A dilute Nb solute in Ga2Ti5N3 (space group R-3m) was studied in r2SCAN, where its Nb solution enthalpy equals -0.25 eV, its enthalpy of dissolution per Nb atom at saturation equals 0.47 eV and its volume change per Nb solute atom equals 0.9 Å³. Nb in dilute solid solution in GaCo10B3 (space group Fm-3m) was studied in r2SCAN, where its Nb solution enthalpy equals -1.31 eV, its enthalpy of dissolution per Nb atom at saturation equals 0.03 eV and its volume change per Nb solute atom equals 2.6 Å³. Nb in dilute solid solution in HfScN2 (space group R-3m) was studied in r2SCAN, where its Nb solution enthalpy equals -1.01 eV, its enthalpy of dissolution per Nb atom at saturation equals 0.46 eV and its volume change per Nb solute atom equals -1.9 Å³. Nb in dilute solid solution in B2 RuSi was studied in r2SCAN, where its Nb solution enthalpy equals -0.39 eV, its enthalpy of dissolution per Nb atom at saturation equals 0.62 eV and its volume change per Nb solute atom equals 7.9 Å³.